Calculated properties

With harmonic transition-state theory on r2SCAN+rVV10//rev-vdW-DF2, we obtain for the reaction Rh(acac)3* → Rh(CH3C(O)CHC(CH2)O)(acac)2* + H* on Rh(111) precovered with 15.9 Zn per nm² (1.57 nm² cell, acac: acetylacetonate) (remark: the same calculation in rev-vdW-DF2 missed its lab check on clean surfaces' barriers; the slab's lower magnetic state isn't used; may be too fast, as any rise to the separated fragments isn't counted) a log10(k_f/s⁻¹) at 200 °C of -2.4, a log10(k_f/s⁻¹) at 300 °C of 0.1, a log10(k_f/s⁻¹) at 400 °C of 1.9 and a log10 of the fraction of gas-phase collisions with the surface that lead to reaction at 300 °C of -13.2.